First-principles data

a-MgSiO3, reaction Si-O + H2O → Si-OH + H-O of one molecule with one Si-O bond, at one 1.6 Å bond of the attacked SiO4 unit, selected for low transition-state energy, the leaving O bound to 1 Si and 3 Mg at 116°, 118° and 139° from the bond by r²SCAN on r²SCAN+rVV10 geometries (remark: the same calculation in r2SCAN+rVV10 missed its lab check on reaction energies; a learned potential made the glass; other bonds change too; the search is unsure in glasses with a metal; the attacked bond doesn't fully break; counted from a lower form of the glass) → ΔrE relative to the infinitely separated molecule and glass, negative if exoergic 0.02 eV
H2 adsorbed on Ru(0001) precovered with 1.3 dmpd per nm², 1.59 nm² cell, dmpd: 2,4-dimethylpentadienyl by optB88-vdW//rev-vdW-DF2 (remark: the same calculation in rev-vdW-DF2 missed its lab check on clean surfaces; it may split as it lands; the clean surface's cell may differ in width) → adsorption energy difference from the bare surface (positive if weaker) -0.03 eV
native-oxide model for ruthenium consisting of a disordered RuO2 layer on Ru(0001) with 3.8 OH per square nanometre, HfCl4 adsorbed, lateral cell area: 1.57 nm² by RPBE//r²SCAN+rVV10 (remark: not checked against measurements; includes a change of the surface's moments; its electronic state is in doubt; one patch of a glass that a learned potential made) → E_ads of the molecule (negative = bound) -0.05 eV
TiO2 anatase, (001) film strained 50% of the way to the lattice of SrRuO3, space group I41/amd, the ideal anatase cell's axes a ≤ b, single domain at 0 K and fixed strain by r²SCAN+rVV10 with PBEsol's Born charges and ε∞ (remark: this method missed its lab check) → average static dielectric constant 75.8, out-of-plane static dielectric constant 26.8, a-axis static dielectric constant 100, static dielectric constant along b 100, static dielectric tensor component εcc 26.8
the aqueous cleavage of the Si-Ge bond of SiH2(GeH3)-GeH3 (a cluster model of SiGe) by water (helped by F⁻), 3 further explicit waters, etchant at 1 mol/L, direct path with no adduct by PBE0-D3(BJ)/SMD//B3LYP-D4 (remark: this method missed its lab check; the change with temperature is unreliable; ωB97M-V's barriers for Ge and SiGe are far above those from measured etch rates) → log₁₀(k_TST/s⁻¹) per bond (80 °C, [etchant] = 1 M) -2.7
bare Rh(111), Ru atom (in C8H10O2Ru; bonded to 6 C, and to Rh of the surface) of the adsorbed product of the step Ru(dmbd)(CO)3 → Ru(dmbd)(CO)2* + CO* (dmbd = 2,3-dimethylbutadiene), coverage 1.01 per nm² by r²SCAN ΔSCF on r²SCAN+rVV10 geometries (remark: its lab check passed, but had no case like this; its calibration, in a metal, may not carry over; the product may have lower forms; less sure for a transition metal in a compound) → Ru 3d5/2 binding energy (referenced to the Fermi level, calibrated to one measured line) 280.12 eV
α-cristobalite SiO2(101) with 4.9 single Si-OH groups per nm², reaction O-H* + Ru(EtCp)(dmpd) → O-Ru(EtCp)* + Hdmpd (first ligand exchange; dmpd = 2,4-dimethylpentadienyl), 1.63 nm² slab cell by r²SCAN+rVV10 (remark: this method missed its lab check on barriers) → ΔE‡ (from the adsorbed state) 1.08 eV, ETS relative to separated reactants 0.06 eV, activation energy of the reverse reaction starting from the adsorbed products 0.67 eV, max(Ej − Ei) over all states i and later states j of the reaction path, including the desorbed state 2.48 eV
orthorhombic Pca2₁ ZrO2, (111) thin film, +2% biaxial misfit strain, collective polarization reversal with the roles of the polar and spacer layers interchanged by DFT (PBEsol) (remark: the same calculation in r2SCAN+rVV10 missed its lab check; another path to the same state is lower; real films switch at far lower fields) → theoretical intrinsic coercivity from the steepest slope of the polarization-reversal path, forward 13.2 MV/cm, intrinsic coercive field from the maximum slope of the switching path, backward 13.3 MV/cm
polar Pca2₁ phase of ZrO2 with 3.12 cat.% Mg and compensating vacancies on 1.56% of O sites, (111) film, +2% epitaxial strain, one Zr31MgO63 SQS supercell by DFT (PBEsol) (remark: not checked against measurements) → a-axis lattice constant 5.296 Å, b-axis lattice parameter 5.092 Å, c-axis lattice constant 5.107 Å
gas-phase bond fission of AlH2(NH2) yielding AlH(NH2) + H by B2GP-PLYP-D3(BJ)//ωB97X-D3(BJ) (remark: not checked against measurements) → dissociation energy at 0 K 3.57 eV
clean Mo(110) vs. a-Si3N4, σ(NH2) = 4.3 nm⁻², σ(NH) = 4.3 nm⁻², initial uptake of MoCl5 after the inhibitor 1-octanethiol (100 Pa; a layer with a one-molecule gap in each cell wherever it stays), precursor pressure of 10 Pa by transition-state theory on optB88-vdW//r²SCAN+rVV10 (no better than guessing on published processes) (remark: r2SCAN+rVV10 missed its lab check on sticking probabilities; first steps on ideal surfaces, not a film's selectivity; one patch of a glass that a learned potential made; the slab has a lower form; this approach missed its lab check on selectivity; uptake on Mo(110) is rough; uptake on Si3N4 may be too high) → log10 of the ratio of the uptake rate on Mo(110) to that on Si3N4 at 250 °C -2.5, log10 of the ratio of the uptake rate on Mo(110) to that on Si3N4 at 400 °C -3.0, log10 of the ratio of the uptake rate on Mo(110) to that on Si3N4 at 550 °C -2.8
tetragonal TiAl2 (I41/amd, no. 141) by r²SCAN+rVV10//rev-vdW-DF2 (remark: not checked against measurements) → harmonic formation free energy at 200 °C -0.447 eV atom⁻¹, harmonic formation free energy at 300 °C -0.440 eV atom⁻¹, harmonic formation free energy at 400 °C -0.434 eV atom⁻¹
the gas-phase reaction HCOOH → HCO + OH by ωB97M(2)//PBE0-D3(BJ) (remark: not checked against measurements) → enthalpy change for the reaction at 298 K 457.5 kJ mol⁻¹
monoclinic InGaZnO4 (P2/m, no. 10), complex of a vacancy on the indium sublattice and a tin substitutional on indium (VIn–SnIn), Ga and Zn ordered in rows, charge -1, spin 1/2, on the In site with 6 O at a mean 2.19 Å and the In site with 6 O at a mean 2.19 Å, about C1 symmetry, nucleus: In with 6 O at 2.09 to 2.27 Å, 2.23 Å from the atom with the most spin by DD-PBE0 on HSE06 geometries (remark: the isotropic part lacks core polarization) → indium-115 isotropic HFC constant -74.0 MHz, axial component of the ¹¹⁵In hyperfine tensor, (A∥ − a_iso)/2 -2.12 MHz
missing oxygen atom in amorphous In-Ga-Zn oxide with In, Ga and Zn in the atomic ratio 1:1:2, N = 162 atoms, sample 8, EF − E_CBM = 0, with respect to ½O2 by HSE06 (relaxed in HSE06) (remark: a learned potential made the glass; not checked against measurements) → formation energy of the most favorable site in the +2 charge state 2.54 eV, formation energy of the most favorable site in the 0 charge state 2.47 eV
cubic Sc2O3 (Ia-3), interstitial C by r²SCAN with HSE06 band edges (remark: a lower state may be missing; an unsure finite-size correction) → ZPL energy for electron capture by the +4 charge state 2.93 eV, structural relaxation energy after a defect of charge +4 captures an electron 1.65 eV, average phonon energy ⟨ħω⟩ for electron trapping at a defect of charge +4 55 meV, lower bound on the Huang–Rhys factor S for electron capture in charge state +4 29.9, classical electron capture barrier ΔEb (initial charge +4) 0.25 eV, FWHM at 300 K of the luminescence from electron capture by a centre of charge +4 0.80 eV
sphalerite ZnSe, arsenic substitutional on zinc (AsZn) by G0W0@r²SCAN + r²SCAN relaxation energies (remark: the host's gap may be too narrow; not converged with the cell's size; not checked against measurements) → donor level (0/+1) above Ev 1.92 eV, acceptor level (-1/0) above Ev 2.37 eV; vs experiment: ZnSe (F-43m): defect level above the valence band 110 meV (for As, acceptor, approximate value)
In-Ga-Zn oxide (amorphous, 3:1:2 metal atomic ratio), O atom (of a hydroxyl; neighbours Zn at 2.05 Å (which has 4 O), In at 2.39 Å (4 O), In at 2.64 Å (6 O); H at 0.977 Å; 0.98 Å from the defect) at interstitial H (charge -1; as a hydroxyl; nearest metals Zn at 2.3 Å, Zn at 2.5 Å, In at 2.6 Å, In at 2.6 Å and In at 2.9 Å) by LAK ΔSCF on r²SCAN geometries (remark: a learned potential made the glass; it may ionize in a larger cell; metals trap two of the electrons, and in HSE06 such forms are almost never as stable as charge +1; without the cell's charged background, about 0.2 eV higher per unit of positive charge) → O 1s XPS binding energy shift vs. the mean over O atoms in the defect-free film 0.92 eV
In-Ga-Zn oxide (amorphous, 2:1:2 metal atomic ratio), O atom (bonded to 1 In, 1 Ga and 2 Zn at 1.95 to 2.18 Å), undefected host, quenched structure no. 2 by HSE06 on r²SCAN geometries (remark: such values missed their lab check; a learned potential made the glass) → NQCC C_Q for ¹⁷O -2.93 MHz
Ca-Hf co-doped wurtzite Al0.75Sc0.25N with 4.17% Ca and 4.17% Hf on the cation sites, zero stress, one Al32Sc12Hf2Ca2N48 special quasirandom structure (SQS), single-domain by DFT (LDA) (remark: not checked against measurements) → elastic constant C11 297 GPa, elastic constant C12 155 GPa, elastic constant C13 137 GPa, elastic constant C33 209 GPa, elastic constant C44 95 GPa
clean (111) surface of copper, one impact of a neutral 75 eV Ar atom, normal impact on a slab at 0 K, aimed 0.1 Å away from the topmost Cu, with a top Cu atom 0.10 Å off the incident axis and another Cu, 2.1 Å deep, 1.36 Å off it, signed depth from the topmost host atom, negative outward by r²SCAN molecular dynamics (remark: the pseudopotentials make the closest collision's repulsion too high; one trajectory, not a mean) → nearest-neighbor distance of the projectile at t = 24.4 fs 2.16 Å, nearest-neighbor distance of the projectile at t = 35.3 fs 2.67 Å, nearest-neighbor distance of the projectile at t = 46.5 fs 2.96 Å, nearest-neighbor distance of the projectile at t = 58.3 fs 3.38 Å, nearest-neighbor distance of the projectile at t = 69 fs 3.84 Å, nearest-neighbor distance of the projectile at t = 80 fs 4.35 Å
interstitial Mo in amorphous Zr2Al2O7, total charge +2, EF halfway between the band edges, sample mean over cells with the metal at each cell's lowest-energy site by DFT (r2SCAN) (remark: not checked against measurements; a learned potential made the glass) → solution energy with bulk molybdenum as the reference state 1.44 eV, solution energy with a gas-phase Mo atom as reference -4.18 eV
CHC/ScSi(010) adlayer (Sc/Si-terminated substrate, cell axes c < a < b), simulation cell of 1.16 nm² in the surface plane by rev-vdW-DF2 (remark: not checked against measurements) → mean formation energy per adsorbate at 0.9 per nm², against CH4(g) and H2(g) 2.98 eV, mean formation energy per adsorbate at 1.7 per nm², against CH4(g) and H2(g) 2.92 eV, mean formation energy per adsorbate at 2.6 per nm², against CH4(g) and H2(g) 3.09 eV, mean formation energy per adsorbate at 4.3 per nm², against CH4(g) and H2(g) 3.26 eV, mean formation energy per adsorbate at 5.2 per nm², against CH4(g) and H2(g) 3.31 eV, mean formation energy per adsorbate at 6.0 per nm², against CH4(g) and H2(g) 3.35 eV
zinc-blende InP (F-43m), Cu on In's site, charge -2, no free-carrier scattering by PBEsol (partly with r²SCAN force constants) + T-matrix and Boltzmann transport (remark: the same calculation in r2SCAN missed its lab check on dopants that give free carriers; the defect's scattering is probably a little low; the change in the bonds probably reaches beyond the atoms calculated) → lattice heat conductivity for 1 × 10¹⁷ defects per cubic centimetre at 300 K 51.1 W/m·K, 300 K lattice thermal conductivity at a defect density of 1E18 cm-3 50.6 W/m·K, κ_lat(300 K) at a defect concentration of 1×10¹⁹ cm⁻³ 46.6 W/m·K, phonon thermal conductivity at 300 K and a defect density of 1 × 10²⁰ cm⁻³ 31.2 W/m·K, phonon thermal conductivity at 300 K and a defect density of 1 × 10²¹ cm⁻³ 14.9 W/m·K